Formula & Case & Functional & Remark & Result \\
\hline
hydroxylated monoclinic HfO2(-111), with 2.3 terminal OH and 2.3 bridging OH per nm² & reaction O-H* + Ru(dmbd)(CO)3 → O-Ru(CO)3(dmbd·H)* (Ru(dmbd)(CO)3 = tricarbonyl(2,3-dimethylbutadiene)ruthenium), 1.31 nm² cell, gas at 10 Pa & transition-state theory on rev-vdW-DF2//r2SCAN+rVV10 & this method missed its lab check on sticking probabilities; a lower path may exist; with estimated vibrations & log10 of the rate constant of the reaction from the adsorbed state in s⁻¹ (250 °C) -4.6 \\
amorphous Ta$_{2}$O$_{5}$ with 4.7×10¹⁴ OH/cm² & reaction O-[C5H13O2Si]* + MoCl5 → O-MoCl4* + [C5H13O2Si]Cl at a full inhibitor layer of trimethoxy(propyl)silane (bound by Si(nPr)(OMe)3 + H* → SiC5H13O2* + CH4O; 1.6 per nm²), less one molecule per cell,, 1.27 nm² cell, gas at 10 Pa & transition-state theory on rev-vdW-DF2//r2SCAN+rVV10 & not checked against measurements; a higher saddle may lie on the way; from a constrained structure, not a true saddle; one patch of a glass that a learned potential made; other bonds change too; the slab has a lower form; with estimated vibrations & log10 of the net rate per site in s⁻¹, ignoring competing reactions (250 °C) -17.9; log10 of the net rate per site in s⁻¹, ignoring competing reactions (400 °C) -14.1; log10 of the net rate per site in s⁻¹, ignoring competing reactions (550 °C) -11.6 \\
clean C54-TiSi$_{2}$(001) surface & HfCl4 adsorbed on a full inhibitor layer of pyridine (bound by pyridine → C5H4N* + H*; 3.8 per nm²), less one molecule per cell,, 1.57 nm² cell, gas at 10 Pa & transition-state theory on optB88-vdW//r2SCAN+rVV10 & not checked against measurements; the slab has a lower form; with estimated vibrations & log10 of the equilibrium fractional coverage by the intact molecule, ignoring reactions (250 °C) 0.0 \\
Ru(0001) + (2×2)-O_hcp at θ = 1/4 & reaction [C4H9S]* + Ru(EtCp)2 → EtCp* + [C4H9S]Ru(EtCp) (Ru(EtCp)2 = bis(ethylcyclopentadienyl)ruthenium) at a full inhibitor layer of butanethiol (bound by BuSH → C4H9S* + ½ H2; 5.7 per nm²), 1.76 nm² cell & optB88-vdW//r2SCAN+rVV10 & not checked against measurements; a surface atom is drawn up, over an unknown barrier; from a constrained structure, not a true saddle & transition-state energy (relative to the separated reactants) 6.93 eV; activation barrier (from the adsorbed state) 7.58 eV \\
pristine W(110) & reaction Hf(NMe2)4 → C8H23HfN4* + H* (by C-H scission; Hf(NMe2)4 = tetrakis(dimethylamido)hafnium) at a full inhibitor layer of CF3C2H4SH (bound by CF3C2H4SH → C3H4SF3* + ½ H2; 6.1 per nm²), less one molecule per cell,, 1.48 nm² cell & optB88-vdW//r2SCAN+rVV10 & not checked against measurements; the reference layer relaxed to a lower form & transition-state energy (relative to the separated reactants) 1.68 eV; activation barrier (from the adsorbed state) 2.51 eV; shift of the transition-state energy by the inhibitor (inhibited less uninhibited surface, each at its best site) 4.60 eV; reaction energy (from the separated reactants to the adsorbed products) 0.01 eV \\
hydroxylated wurtzite ZnO(0001), with 5.6 bridging OH per nm² & reaction O-H* + MoCl5 → O-MoCl4* + HCl, 1.08 nm² cell & r2SCAN+rVV10 & this method missed its lab check on barriers; a higher saddle may lie on the way; the polar slab has an unscreened field; the saddle may be that of another motion & transition-state energy (relative to the separated reactants) -3.16 eV \\
pristine Rh(111) & reaction MoOCl4 → MoCl4* + O*, 0.99 nm² cell, gas at 10 Pa & transition-state theory on optB88-vdW//r2SCAN+rVV10 & r2SCAN+rVV10 missed its lab check on sticking probabilities; a lower path may exist; a lower, reacted state exists; its electronic state is in doubt; r2SCAN+rVV10's magnetism here may be an artefact; the product can fall back, so it assumes a further step that takes 1 s; with estimated vibrations & log10 of the net rate per site in s⁻¹, ignoring competing reactions (150 °C) -4.9; log10 of the net rate per site in s⁻¹, ignoring competing reactions (250 °C) -4.0; log10 of the net rate per site in s⁻¹, ignoring competing reactions (350 °C) -3.4; log10 of the net rate per site in s⁻¹, ignoring competing reactions (450 °C) -2.9 \\
TiN (100), bare & reaction [C5H9O2]* + Mo(CO)6 → [C5H9O2]Mo(CO)5* + CO at a full inhibitor layer of pivalic acid (bound by tBuCOOH → C5H9O2* + ½ H2; 3.9 per nm²), 1.78 nm² cell, gas at 10 Pa & transition-state theory on r2SCAN+rVV10 & not checked against measurements; from a constrained structure, not a true saddle; its electronic state is in doubt; the reference layer relaxed to a lower form; with estimated vibrations & Arrhenius activation energy of the reaction from the adsorbed state (250 °C) 5.37 eV; log10 of the prefactor of the reaction from the adsorbed state in s⁻¹ (250 °C) 10.6; log10 of the rate constant of the reaction from the adsorbed state in s⁻¹ (250 °C) -41.1 \\
amorphous SiO$_{2}$ with 4.1×10¹⁴ OH/cm² & reaction O-H* + LaCp3 → O-La(C5H5)2* + CpH (LaCp3 = tris(cyclopentadienyl)lanthanum) at a full inhibitor layer of (dimethylamino)trimethylsilane (bound by SiMe3(NMe2) + H* → SiC3H9* + C2H7N; 2.8 per nm²), less one molecule per cell,, 1.45 nm² cell, gas at 10 Pa & transition-state theory on HSE06-D3(BJ)//r2SCAN+rVV10 & not checked against measurements; one patch of a glass that a learned potential made; the slab has a lower form; with estimated vibrations & Arrhenius activation energy of the reaction from the adsorbed state (250 °C) 0.70 eV; log10 of the rate constant of the reaction from the adsorbed state in s⁻¹ (250 °C) 4.7; log10 of the reverse rate constant in s⁻¹ (250 °C) 7.9; log10 of the reaction probability per collision (250 °C) -3.9 \\
AlN(0001), with NH2 on three in four of the top Al atoms and NH3 on the rest, carrying the product of N-H* + RuCp2 → N-Ru(C5H5)* + CpH & H2 adsorbed, 1.00 nm² cell & transition-state theory on rev-vdW-DF2//r2SCAN+rVV10 & not checked against measurements; the polar slab has an unscreened field; the reference surface relaxed to a lower form & log10 of the rate constant of molecular desorption in s⁻¹ (150 °C) 12.8; log10 of the rate constant of molecular desorption in s⁻¹ (250 °C) 12.7; log10 of the rate constant of molecular desorption in s⁻¹ (350 °C) 12.7; log10 of the rate constant of molecular desorption in s⁻¹ (450 °C) 12.6 \\
a-Al$_{2}$O$_{3}$/O-Co(CO)$_{2}$* with 7.2 OH nm⁻², formed via O-H* + CoCp(CO)2 → O-Co(CO)$_{2}$* + CpH & reaction Co(CO)2* + H2 → CoH(CO)2* + H* (with that H on an atom that held the fragment), 1.11 nm² cell, gas at 10 Pa & transition-state theory on optB88-vdW//r2SCAN+rVV10 & not checked against measurements; one patch of a glass that a learned potential made; the product can fall back, so it assumes a further step that takes 1 s; the slab has a lower form; with estimated vibrations & log10 of the net rate per site in s⁻¹, ignoring competing reactions (150 °C) -17.0; log10 of the net rate per site in s⁻¹, ignoring competing reactions (250 °C) -16.0; log10 of the net rate per site in s⁻¹, ignoring competing reactions (350 °C) -15.3; log10 of the net rate per site in s⁻¹, ignoring competing reactions (450 °C) -14.8 \\
disordered RuO$_{2}$/Ru(0001) with 3.8 OH nm⁻², a stand-in for ruthenium's native oxide & reaction Ru(tmm)(CO)3 → Ru(tmm)(CO)2* + CO (Ru(tmm)(CO)3 = tricarbonyl(trimethylenemethane)ruthenium) at a full inhibitor layer of 3-hexyne (bound by hexyne → C6H10*; 0.6 per nm²), 1.57 nm² cell, gas at 10 Pa & transition-state theory on rev-vdW-DF2//r2SCAN+rVV10 & not checked against measurements; a spectator ligand has slipped on or left its metal; from a constrained structure, not a true saddle; its electronic state is in doubt; one patch of a glass that a learned potential made; the true top may be higher; with estimated vibrations & log10 of the rate constant of the reaction from the adsorbed state in s⁻¹ (250 °C) -1.9; log10 of the reaction probability per collision (250 °C) -13.1 \\
pristine Cu(111) & reaction [C3H4F3S]* + HfCl4 → Cl* + [C3H4F3S]HfCl3 at a full inhibitor layer of CF3C2H4SH (bound by CF3C2H4SH → C3H4SF3* + ½ H2; 6.1 per nm²), less one molecule per cell,, 1.48 nm² cell & rev-vdW-DF2//r2SCAN+rVV10 & not checked against measurements; from a constrained structure, not a true saddle; the reference layer relaxed to a lower form & transition-state energy (relative to the separated reactants) 1.97 eV; activation barrier (from the adsorbed state) 2.32 eV \\
amorphous InGaZnO$_{4}$ with 6.9×10¹⁴ OH/cm² & reaction Ru(tmm)(CO)3 → Ru(tmm)(CO)2* + CO (Ru(tmm)(CO)3 = tricarbonyl(trimethylenemethane)ruthenium) at a full inhibitor layer of aniline (bound by aniline + OH* → C6H6N* + H2O; 4.3 per nm²), 1.16 nm² cell, gas at 10 Pa & transition-state theory on HSE06-D3(BJ)//r2SCAN+rVV10 & not checked against measurements; from a constrained structure, not a true saddle; its electronic state is in doubt; one patch of a glass that a learned potential made; the final products' energy is unknown; the slab has a lower form; with estimated vibrations & log10 of the net rate per site in s⁻¹, ignoring competing reactions (150 °C) -54.4; log10 of the net rate per site in s⁻¹, ignoring competing reactions (250 °C) -44.1; log10 of the net rate per site in s⁻¹, ignoring competing reactions (350 °C) -37.1 \\
β-Si3N4(0001) with 6.0 Cl and 6.0 NH per nm² & tetrakis(dimethylamido)hafnium adsorbed, 1.50 nm² cell & optB88-vdW//r2SCAN+rVV10 & not checked against measurements & molecular adsorption energy (negative if bound) -0.79 eV \\
amorphous MoO3 with 4.1 OH per nm² (a model of molybdenum's native oxide), carrying the product of Mo(cht)(CO)3 → Mo(cht)(CO)2* + CO & H2 adsorbed, 1.46 nm² cell & rev-vdW-DF2//r2SCAN+rVV10 & not checked against measurements; one patch of a glass that a learned potential made; the precursor's own reaction is doubtful; the reference surface relaxed to a lower form & molecular adsorption energy (negative if bound) -0.28 eV \\